Simulation summary

According to r2SCAN+rVV10//rev-vdW-DF2, Mo(110) with adsorbed AlH2 (remark: the same calculation in rev-vdW-DF2 missed its lab check; some starts fell apart, so it may be short-lived) has a formation energy (against Al(s) and H2(g)) of -1.45 eV.

According to r2SCAN+rVV10//rev-vdW-DF2, cyclo[C(CH3)CH2CH2CH2CH2] adsorbed on Rh(211) (remark: the same calculation in rev-vdW-DF2 missed its lab check; the slab's lower magnetic state isn't used) has a formation energy (against CH4(g) and H2(g)) of 3.74 eV.

At the rev-vdW-DF2 level, CCH2CHC adsorbed on CN-precovered Ru(0001) with 2.0 CN per nm² (1.02 nm² cell) (remark: this method missed its lab check on clean surfaces) shows a formation energy (against CH4(g) and H2(g)) of 3.22 eV and a change in adsorption energy from the clean surface (positive if weaker) of 0.05 eV.

At the optB88-vdW//rev-vdW-DF2 level, SiFN(CH3)2 adsorbed on Si-terminated Mo3Si(110) (remark: the same calculation in rev-vdW-DF2 missed its lab check) shows a formation energy (against CH4(g), NH3(g), SiH4(g), HF(g) and H2(g)) of -1.14 eV.

According to DFT (r2SCAN), an O vacancy near the interface of amorphous HfO2 on amorphous InGaZn4O7 (3.1 Å into the amorphous HfO2 from interface 2, at a site bonded to 3 Hf + 1 Zn, Fermi level at the VBM of amorphous InGaZn4O7, against O2 molecules) (remark: one site in one model; a nearby site is lower; a lower state of another sort isn't counted; not converged with the cell's size; a lower structure may be missing; not checked against measurements) has a formation energy (charge +2) of 0.03 eV.

According to rev-vdW-DF2, SiCl2I on Si-terminated NiSi2(111) (remark: this method missed its lab check) has a formation energy (against HCl(g), SiH4(g), HI(g) and H2(g)) of -3.32 eV.

According to RPBE//rev-vdW-DF2, SiH2CH2CHCH2 adsorbed on Co/Si-terminated CoSi(100) (remark: the same calculation in rev-vdW-DF2 missed its lab check) has a formation energy (against CH4(g), SiH4(g) and H2(g)) of 2.10 eV.

According to optB88-vdW//rev-vdW-DF2, CHCHCHCCH on Si-terminated NbSi2(10-12) (remark: the same calculation in rev-vdW-DF2 missed its lab check) has a formation energy (against CH4(g) and H2(g)) of 4.74 eV.

According to optB88-vdW//rev-vdW-DF2, a cyclo[C(CHCH2)CHCHCHCH] adsorbate on IrSi(011) with Si termination (axes b < a < c) (remark: the same calculation in rev-vdW-DF2 missed its lab check) has a formation energy (against CH4(g) and H2(g)) of 6.76 eV.

According to HSE06 (relaxed in HSE06), amorphous indium gallium oxide (In:Ga = 1:2 in atomic ratio) with interstitial fluorine (at a site where it rests at charge -1 as a fluoride ion, with F bonded to Ga at 2.01 Å, In at 2.21 Å, In at 2.30 Å, Fermi level at the conduction band minimum, against ½F2) (remark: a learned potential made the glass; not checked against measurements; one site in one model; includes a lasting rearrangement of the glass) has a formation energy (charge -1) of -3.42 eV.

According to DD-PBE0, a doubly H-occupied O vacancy in amorphous indium gallium zinc oxide (In:Ga:Zn = 10:1:1) (mean over sites, Fermi level at the conduction band minimum, against ½O2 and ½H2) (remark: a learned potential made the glass; not checked against measurements) has a formation energy (charge +2) of 2.25 eV and a formation energy (charge 0) of 3.74 eV.

At the optB88-vdW//rev-vdW-DF2 level, the Ta(N(CH3)2)4 adsorbate on the Al-terminated Al3Ta(110) slab (remark: the same calculation in rev-vdW-DF2 missed its lab check) shows a formation energy (against Ta(s), CH4(g), NH3(g) and H2(g)) of 4.69 eV.

At the DFT (r2SCAN) level, an O vacancy holding one H in amorphous In-Ga oxide (In:Ga = 3:1) (mean over sites, Fermi level at the conduction band minimum, against ½O2 and ½H2) (remark: a learned potential made the glass; not checked against measurements) shows a formation energy (charge +1) of 2.94 eV.

According to r2SCAN+rVV10//rev-vdW-DF2, Co(0001) with adsorbed CHCH2OH (remark: the same calculation in rev-vdW-DF2 missed its lab check) has a formation energy (against CH4(g), H2O(g) and H2(g)) of 2.29 eV.

At the rev-vdW-DF2 level, Cu(111) with adsorbed CH2C(O)CHC(O)CHO (remark: this method missed its lab check; some starts fell apart, so it may be short-lived) shows a formation energy (against CH4(g), H2O(g) and H2(g)) of 7.50 eV.

According to rev-vdW-DF2, CH3C(CH2)CH2 adsorbed on Al-terminated RuAl(100) precovered with 1.9 tmm per nm² (1.07 nm² cell, tmm: trimethylenemethane) (remark: this method missed its lab check on clean surfaces) has a formation energy (against CH4(g) and H2(g)) of 2.44 eV and a change in adsorption energy from the clean surface (positive if weaker) of 0.00 eV.

At the r2SCAN+rVV10//rev-vdW-DF2 level, SiFI adsorbate on Ni-terminated δ-Ni2Si(100) (lattice axes b < a < c) (remark: the same calculation in rev-vdW-DF2 missed its lab check; an adsorbate has partly split) shows a formation energy (against HF(g), SiH4(g), HI(g) and H2(g)) of -4.01 eV.

According to DFT (r2SCAN), the O2 interstitial in melt-quenched amorphous InGaZnO4 (quench rate: 3 K/ps) (at a site beside a void where it rests at charge 0 as a triplet O2 molecule, with O bonded to no metal, and O bonded to no metal, Fermi level at the conduction band minimum, against O2 gas) (remark: a learned potential made the glass; not checked against measurements, and a related check on crystals missed; without dispersion; one site in one model) has a formation energy (charge 0) of 0.79 eV, a formation energy (charge -1) of 0.52 eV and a formation energy (charge -2) of 0.00 eV.

At the hybrid DFT (HSE06) level, F on O's site in amorphous In-Ga-Zn oxide (In:Ga:Zn = 3:1:1) (at an O site originally bonded to In at 2.03 Å, In at 2.06 Å, In at 2.09 Å, Fermi level at the conduction band minimum, against ½F2 and ½O2) (remark: a learned potential made the glass; not checked against measurements; one site in one model) shows a formation energy (charge +1) of -1.61 eV.

According to HSE06 (relaxed in HSE06), O_i in a-In-Ga-Zn-O (In:Ga:Zn = 1:1:4) (at a site where it rests at charge 0 as a peroxide ion, with O bonded to Zn at 2.00 Å, In at 2.23 Å, and O bonded to Zn at 1.97 Å, Zn at 1.98 Å, Fermi level at the conduction band minimum, against ½O2) (remark: a learned potential made the glass; not checked against measurements, and a related check on crystals missed; one site in one model) has a formation energy (charge 0) of 0.74 eV.

According to RPBE//rev-vdW-DF2, adsorbed CH3CHC on the Al-terminated γ-TiAl(110) surface (remark: the same calculation in rev-vdW-DF2 missed its lab check) has a formation energy (against CH4(g) and H2(g)) of 3.51 eV.

According to RPBE//rev-vdW-DF2, oxygen adatom on the (111) face of Al3Sc with both aluminum and scandium in the terminating layer (remark: the same calculation in rev-vdW-DF2 missed its lab check) has a formation energy (against H2O(g) and H2(g)) of -1.74 eV.

According to r2SCAN+rVV10//rev-vdW-DF2, CH3CHC adsorbed on the Al/Co-terminated CoAl(110) surface (remark: the same calculation in rev-vdW-DF2 missed its lab check; the slab's lower magnetic state isn't used) has a formation energy (against CH4(g) and H2(g)) of 2.37 eV.

According to hybrid DFT (HSE06), amorphous indium gallium oxide (In:Ga = 1:1 in atomic ratio) with interstitial oxygen (at a site where it rests at charge 0 as a peroxide ion, with O bonded to Ga at 1.90 Å, In at 2.18 Å, In at 2.53 Å, and O bonded to In at 2.13 Å, In at 2.43 Å, Fermi level at the conduction band minimum, against ½O2) (remark: a learned potential made the glass; not checked against measurements, and a related check on crystals missed; one site in one model) has a formation energy (charge 0) of 1.14 eV and a formation energy (charge -2) of -0.76 eV.

According to r2SCAN+rVV10//rev-vdW-DF2, CHNH adsorbed on Si-terminated PtSi(011) (axes b < a < c) (remark: the same calculation in rev-vdW-DF2 missed its lab check) has a formation energy (against CH4(g), NH3(g) and H2(g)) of 1.48 eV.

At the r2SCAN+rVV10//rev-vdW-DF2 level, Ni(111) with adsorbed CH3CH(CH3)N (remark: the same calculation in rev-vdW-DF2 missed its lab check) shows a formation energy (against CH4(g), NH3(g) and H2(g)) of 1.55 eV.

At the RPBE//rev-vdW-DF2 level, Ta((CH3)3CNH)N adsorbed on N-terminated ε-TaN(10-11) (remark: the same calculation in rev-vdW-DF2 missed its lab check) shows a formation energy (against Ta(s), CH4(g), NH3(g) and H2(g)) of 2.39 eV.

At the optB88-vdW//rev-vdW-DF2 level, CCHCHCHC adsorbed on Al/Ni-terminated NiAl(110) (remark: the same calculation in rev-vdW-DF2 missed its lab check) shows a formation energy (against CH4(g) and H2(g)) of 6.35 eV.

At the DD-PBE0 level, F_i in a-In-Ga-Zn-O (In:Ga:Zn = 4:2:3) (at a site where it rests at charge -1 as a fluoride ion, with F bonded to Zn at 2.00 Å, In at 2.24 Å, In at 2.25 Å, Fermi level at the conduction band minimum, against ½F2) (remark: a learned potential made the glass; not checked against measurements; one site in one model) shows a formation energy (charge -1) of -3.21 eV.

At the rev-vdW-DF2 level, IrO(acac) on Ir(111) (acac: acetylacetonate) (remark: this method missed its lab check) shows a formation energy (against Ir(s), CH4(g), H2O(g) and H2(g)) of 6.03 eV.

According to optB88-vdW//rev-vdW-DF2, atomic Si adsorbed on Al-terminated Al3Ti(110) (remark: the same calculation in rev-vdW-DF2 missed its lab check) has a formation energy (against SiH4(g) and H2(g)) of -0.13 eV.

According to DFT (r2SCAN), missing O atom near the interface of amorphous SiO2 with amorphous InGaZnO4 (4.3 Å into the amorphous InGaZnO4 from interface 2, at a site bonded to 4 Zn, Fermi level at the VBM of amorphous InGaZnO4, against O2 molecules) (remark: one site in one model; not checked against measurements) has a formation energy (charge +1) of 3.00 eV.